Simulation summary

| crystal | space group | system | functional | remark | highest Γ-point phonon frequency [cm^-1] |
|---|---|---|---|---|---|
| COTe | R3m | at 1 GPa | optB88-vdW | without LO-TO splitting | 1864 |